DFT results

Task: estimate the BEEF-vdW result for the (11-20) surface of BaMg2Ag4Zn in R-3m (11.5 Å film) (remark: doubtful: it includes the strain energy of another functional's geometry).
Answer: specific surface energy 0.6 J/m2

Q: What does HSE03 give for the (1 1 0) MgPtNiAl surface in F-43m, #216 (17.0 Å thick film) (remark: doubtful: it includes the strain energy of another functional's geometry)?
A: The specific surface energy is 1.3 J/m2.

Q: What does HSE06 give for the (1 1 0) YRhPdIn surface in F-43m, #216 (9.4 Å thick film) (remark: doubtful: it includes the strain energy of another functional's geometry)?
A: The specific surface energy is 1.0 J/m2.

Task: estimate the r2SCAN result for the (001) surface of TlNiO3 in Pnma (10.4 Å film).
Answer: specific surface energy 1.1 J/m2

Q: What does r2SCAN+SOC give for the (110) surface of MoRhPt in I4mm (3.9 Å film)?
A: The specific surface energy is 2.6 J/m2.

Q: What does PBEsol give for the (11-20) Al2C surface in P-3m1, #164 (4.6 Å thick film)?
A: The specific surface energy is 2.1 J/m2.

Q: What does PBEsol give for the (1 0 0) HfZrCoAs surface in P2_1/m, #11 (9.9 Å thick film)?
A: The specific surface energy is 1.7 J/m2.

Task: estimate the r2SCAN result for the (010) surface of Sr2PdO4 in Pbam (14.6 Å film).
Answer: specific surface energy 1.6 J/m2

Task: estimate the PBEsol result for the (1 0 0) Ta2NbWRu2 surface in Cmmm, #65 (4.4 Å thick film).
Answer: specific surface energy 2.7 J/m2

Q: What does r2SCAN give for the (100) surface of Rh2Sb in Pnma (5.7 Å film)?
A: The specific surface energy is 0.9 J/m2.

Task: estimate the LDA (VWN) result for the (1 1 0) TiTa2 surface in I4/mmm, #139 (13.9 Å thick film) (remark: doubtful: it includes the strain energy of another functional's geometry).
Answer: specific surface energy 2.3 J/m2

Task: estimate the HSE06 result for the (11-20) BaPtGa2 surface in R-3m, #166 (6.4 Å thick film) (remark: doubtful: it includes the strain energy of another functional's geometry).
Answer: specific surface energy 0.8 J/m2

Q: What does PBEsol give for the (1 1 0) ZrPtIn surface in F-43m, #216 (6.7 Å thick film)?
A: The specific surface energy is 1.6 J/m2.

Task: estimate the MACE-MPA-0 (machine-learned potential) result for the (1 0 0) Zn2AlNO2 surface in Cmc2_1, #36 (9.5 Å thick film).
Answer: specific surface energy 0.8 J/m2

Q: What does TPSS give for the (010) surface of CsInBr3 in P-1 (22.5 Å film) (remark: doubtful: it includes the strain energy of another functional's geometry)?
A: The specific surface energy is 0.1 J/m2.

Task: estimate the PBEsol result for the (1 0 0) Mg3WRh4 surface in I4/mmm, #139 (4.3 Å thick film).
Answer: specific surface energy 1.8 J/m2

Task: estimate the PBEsol+D3(BJ) result for the (1 0 0) SrCaGe surface in P4/nmm, #129 (22.0 Å thick film) (remark: doubtful: it includes the strain energy of another functional's geometry).
Answer: specific surface energy 0.9 J/m2

Task: estimate the r2SCAN result for the (1 0 0) Cs2NiBr5 surface in I4mm, #107 (7.5 Å thick film).
Answer: specific surface energy 0.1 J/m2

Task: estimate the r2SCAN result for the (11-20) Ru2RhCo3 surface in P3m1, #156 (6.6 Å thick film) (remark: doubtful).
Answer: specific surface energy 2.6 J/m2

Q: What does r2SCAN give for the (1 1 0) Hf3Zr2CN4 surface in I4/mmm, #139 (4.5 Å thick film) (remark: doubtful: it includes the strain energy of another functional's geometry)?
A: The specific surface energy is 1.7 J/m2.

Q: What does PBEsol give for the (10-10) BaAg2Al surface in P6_3/mmc, #194 (4.0 Å thick film)?
A: The specific surface energy is 1.0 J/m2.

Q: What does PET-OMAD-S (machine-learned potential) give for the (1 0 1) Ag9Cu surface in P4/m, #83 (6.8 Å thick film)?
A: The specific surface energy is 1.3 J/m2.

Task: estimate the PBEsol result for the (100) surface of Pt8Al in I4/mmm (4.1 Å film).
Answer: specific surface energy 2.5 J/m2

Task: estimate the HSE06 result for the (0 1 0) Mg3Se2Te surface in Cc, #9 (6.5 Å thick film).
Answer: specific surface energy 0.4 J/m2